InTi6Zn [Pm-3, No. 200] by r²SCAN => plasma frequency 1.97 eV, rms Fermi velocity 2.24 ×10⁵ m/s, resistivity times mean free path 30.7 ×10⁻¹⁶ Ω m²
Al4LaZn2 [Cmmm, No. 65] by r²SCAN => plasma frequency 5.27 eV, rms Fermi velocity 7.66 ×10⁵ m/s, resistivity times mean free path 14.6 ×10⁻¹⁶ Ω m², lowest plasma frequency 4.30 eV, highest plasma frequency 5.93 eV, resistivity times mean free path along best axis 12.0 ×10⁻¹⁶ Ω m²
O6Rh3Zn [Cmmm, No. 65] by r²SCAN => plasma frequency 2.34 eV, rms Fermi velocity 2.15 ×10⁵ m/s, resistivity times mean free path 23.2 ×10⁻¹⁶ Ω m², lowest plasma frequency 1.36 eV, highest plasma frequency 3.37 eV, resistivity times mean free path along best axis 14.5 ×10⁻¹⁶ Ω m²
Co5Ni7 [Cmmm] by r²SCAN => plasma frequency 6.31 eV, rms Fermi velocity 4.55 ×10⁵ m/s, resistivity times mean free path 7.99 ×10⁻¹⁶ Ω m², lowest plasma frequency 6.17 eV, highest plasma frequency 6.56 eV, resistivity times mean free path along best axis 6.53 ×10⁻¹⁶ Ω m²
AlCa5 [Cmmm, No. 65] by r²SCAN => plasma frequency 2.66 eV, rms Fermi velocity 3.46 ×10⁵ m/s, resistivity times mean free path 28.6 ×10⁻¹⁶ Ω m², lowest plasma frequency 2.34 eV, highest plasma frequency 3.09 eV, resistivity times mean free path along best axis 22.3 ×10⁻¹⁶ Ω m²
CrPt4Rh [Fddd, No. 70] by r²SCAN => plasma frequency 3.31 eV, rms Fermi velocity 2.07 ×10⁵ m/s, resistivity times mean free path 10.5 ×10⁻¹⁶ Ω m², lowest plasma frequency 2.80 eV, highest plasma frequency 3.93 eV, resistivity times mean free path along best axis 8.14 ×10⁻¹⁶ Ω m²
Ba2MgAg6Zn [C2/m] by r²SCAN => plasma frequency 3.41 eV, rms Fermi velocity 4.74 ×10⁵ m/s, resistivity times mean free path 21.5 ×10⁻¹⁶ Ω m², lowest plasma frequency 3.10 eV, highest plasma frequency 3.62 eV, resistivity times mean free path along best axis 19.3 ×10⁻¹⁶ Ω m²
Sc6O2N [R-3] by r²SCAN => plasma frequency 1.62 eV, rms Fermi velocity 1.91 ×10⁵ m/s, resistivity times mean free path 37.4 ×10⁻¹⁶ Ω m², lowest plasma frequency 1.36 eV, highest plasma frequency 1.74 eV, resistivity times mean free path along best axis 32.3 ×10⁻¹⁶ Ω m²
Ni17Zr2 [R-3m, No. 166] by r²SCAN => plasma frequency 3.09 eV, rms Fermi velocity 2.03 ×10⁵ m/s, resistivity times mean free path 13.2 ×10⁻¹⁶ Ω m², lowest plasma frequency 3.07 eV, highest plasma frequency 3.10 eV, resistivity times mean free path along best axis 13.1 ×10⁻¹⁶ Ω m²
La3Y2Ag3 [Immm] by r²SCAN => plasma frequency 3.23 eV, rms Fermi velocity 3.38 ×10⁵ m/s, resistivity times mean free path 17.4 ×10⁻¹⁶ Ω m², lowest plasma frequency 2.35 eV, highest plasma frequency 3.81 eV, resistivity times mean free path along best axis 12.5 ×10⁻¹⁶ Ω m²
Hf2MoSb [P4/mmm, No. 123] by r²SCAN => plasma frequency 4.50 eV, rms Fermi velocity 5.34 ×10⁵ m/s, resistivity times mean free path 14.1 ×10⁻¹⁶ Ω m², lowest plasma frequency 3.96 eV, highest plasma frequency 5.42 eV, resistivity times mean free path along best axis 10.6 ×10⁻¹⁶ Ω m²
YZrZn3 [Cmcm] by r²SCAN => plasma frequency 3.66 eV, rms Fermi velocity 3.68 ×10⁵ m/s, resistivity times mean free path 14.3 ×10⁻¹⁶ Ω m², lowest plasma frequency 2.14 eV, highest plasma frequency 4.86 eV, resistivity times mean free path along best axis 8.29 ×10⁻¹⁶ Ω m²
Ag7Al3 [Pmm2] by r²SCAN => plasma frequency 5.93 eV, rms Fermi velocity 8.96 ×10⁵ m/s, resistivity times mean free path 13.5 ×10⁻¹⁶ Ω m², lowest plasma frequency 4.83 eV, highest plasma frequency 6.94 eV, resistivity times mean free path along best axis 10.8 ×10⁻¹⁶ Ω m²
Zr4Cu3P8 [P-4m2] by r²SCAN => plasma frequency 4.50 eV, rms Fermi velocity 6.86 ×10⁵ m/s, resistivity times mean free path 17.7 ×10⁻¹⁶ Ω m², lowest plasma frequency 1.84 eV, highest plasma frequency 5.36 eV, resistivity times mean free path along best axis 12.4 ×10⁻¹⁶ Ω m²
Au8Mn4Pd3 [P4/mmm, No. 123] by r²SCAN => plasma frequency 5.36 eV, rms Fermi velocity 7.73 ×10⁵ m/s, resistivity times mean free path 15.0 ×10⁻¹⁶ Ω m², lowest plasma frequency 5.23 eV, highest plasma frequency 5.42 eV, resistivity times mean free path along best axis 13.9 ×10⁻¹⁶ Ω m²
Ca6Si2Zn [Immm, No. 71] by r²SCAN => plasma frequency 1.92 eV, rms Fermi velocity 2.92 ×10⁵ m/s, resistivity times mean free path 45.0 ×10⁻¹⁶ Ω m², lowest plasma frequency 0.96 eV, highest plasma frequency 2.46 eV, resistivity times mean free path along best axis 30.3 ×10⁻¹⁶ Ω m²
AsCu5Sn [P4/mmm, No. 123] by r²SCAN => plasma frequency 5.83 eV, rms Fermi velocity 8.55 ×10⁵ m/s, resistivity times mean free path 12.9 ×10⁻¹⁶ Ω m², lowest plasma frequency 5.56 eV, highest plasma frequency 5.95 eV, resistivity times mean free path along best axis 12.7 ×10⁻¹⁶ Ω m²
IrZn3Zr4 [Pmmm, No. 47] by r²SCAN => plasma frequency 3.16 eV, rms Fermi velocity 3.59 ×10⁵ m/s, resistivity times mean free path 18.9 ×10⁻¹⁶ Ω m², lowest plasma frequency 2.72 eV, highest plasma frequency 3.87 eV, resistivity times mean free path along best axis 13.6 ×10⁻¹⁶ Ω m²
HfRu2Y [Fm-3m, No. 225] by r²SCAN => plasma frequency 6.04 eV, rms Fermi velocity 7.84 ×10⁵ m/s, resistivity times mean free path 10.9 ×10⁻¹⁶ Ω m²
FeNi5Pt6 [Cmmm, No. 65] by r²SCAN => plasma frequency 6.02 eV, rms Fermi velocity 4.77 ×10⁵ m/s, resistivity times mean free path 8.32 ×10⁻¹⁶ Ω m², lowest plasma frequency 5.58 eV, highest plasma frequency 6.26 eV, resistivity times mean free path along best axis 7.73 ×10⁻¹⁶ Ω m²
InMgNi2 [P4/mmm, No. 123] by r²SCAN => plasma frequency 6.04 eV, rms Fermi velocity 5.98 ×10⁵ m/s, resistivity times mean free path 8.42 ×10⁻¹⁶ Ω m², lowest plasma frequency 5.81 eV, highest plasma frequency 6.48 eV, resistivity times mean free path along best axis 8.42 ×10⁻¹⁶ Ω m²
BiC2Hf4Sb [P-6m2, No. 187] by r²SCAN => plasma frequency 5.10 eV, rms Fermi velocity 6.71 ×10⁵ m/s, resistivity times mean free path 13.3 ×10⁻¹⁶ Ω m², lowest plasma frequency 2.90 eV, highest plasma frequency 5.90 eV, resistivity times mean free path along best axis 9.86 ×10⁻¹⁶ Ω m²
MgRh2Sn2 [P4/mbm, No. 127] by r²SCAN => plasma frequency 3.49 eV, rms Fermi velocity 5.92 ×10⁵ m/s, resistivity times mean free path 25.6 ×10⁻¹⁶ Ω m², lowest plasma frequency 3.18 eV, highest plasma frequency 4.03 eV, resistivity times mean free path along best axis 19.0 ×10⁻¹⁶ Ω m²
La2SnZn [P4/mmm, No. 123] by r²SCAN => plasma frequency 2.90 eV, rms Fermi velocity 3.92 ×10⁵ m/s, resistivity times mean free path 25.0 ×10⁻¹⁶ Ω m², lowest plasma frequency 2.84 eV, highest plasma frequency 3.02 eV, resistivity times mean free path along best axis 24.7 ×10⁻¹⁶ Ω m²
GaNi6Te2 [I4mm, No. 107] by r²SCAN => plasma frequency 2.76 eV, rms Fermi velocity 2.90 ×10⁵ m/s, resistivity times mean free path 19.7 ×10⁻¹⁶ Ω m², lowest plasma frequency 1.67 eV, highest plasma frequency 3.17 eV, resistivity times mean free path along best axis 15.1 ×10⁻¹⁶ Ω m²
InPt2Sr [R-3m, No. 166] by r²SCAN => plasma frequency 5.27 eV, rms Fermi velocity 8.67 ×10⁵ m/s, resistivity times mean free path 16.0 ×10⁻¹⁶ Ω m², lowest plasma frequency 2.43 eV, highest plasma frequency 6.22 eV, resistivity times mean free path along best axis 11.8 ×10⁻¹⁶ Ω m²
AuNi2Sc8 [C2/m, No. 12] by r²SCAN => plasma frequency 2.07 eV, rms Fermi velocity 2.12 ×10⁵ m/s, resistivity times mean free path 25.9 ×10⁻¹⁶ Ω m², lowest plasma frequency 1.13 eV, highest plasma frequency 2.96 eV, resistivity times mean free path along best axis 13.8 ×10⁻¹⁶ Ω m²
Fe2Ni2Pd2Pt [C2/m, No. 12] by r²SCAN => plasma frequency 4.91 eV, rms Fermi velocity 4.10 ×10⁵ m/s, resistivity times mean free path 12.4 ×10⁻¹⁶ Ω m², lowest plasma frequency 4.72 eV, highest plasma frequency 5.23 eV, resistivity times mean free path along best axis 11.5 ×10⁻¹⁶ Ω m²
Cu3CrF8 [C2] by r2SCAN+U => plasma frequency 0.71 eV, rms Fermi velocity 1.22 ×10⁵ m/s, resistivity times mean free path 134 ×10⁻¹⁶ Ω m², lowest plasma frequency 0.01 eV, highest plasma frequency 1.00 eV, resistivity times mean free path along best axis 70.5 ×10⁻¹⁶ Ω m²
IrZn8 [I4/mmm, No. 139] by r²SCAN => plasma frequency 6.92 eV, rms Fermi velocity 9.98 ×10⁵ m/s, resistivity times mean free path 10.7 ×10⁻¹⁶ Ω m², lowest plasma frequency 6.81 eV, highest plasma frequency 7.12 eV, resistivity times mean free path along best axis 9.95 ×10⁻¹⁶ Ω m²
Sc3AuN [C2/c] by r²SCAN => plasma frequency 2.84 eV, rms Fermi velocity 2.62 ×10⁵ m/s, resistivity times mean free path 18.5 ×10⁻¹⁶ Ω m², lowest plasma frequency 2.70 eV, highest plasma frequency 3.05 eV, resistivity times mean free path along best axis 15.9 ×10⁻¹⁶ Ω m²
Ir2MnTi [Fm-3m, No. 225] by r²SCAN => plasma frequency 2.57 eV, rms Fermi velocity 5.74 ×10⁵ m/s, resistivity times mean free path 46.3 ×10⁻¹⁶ Ω m², spin polarisation of current 48 %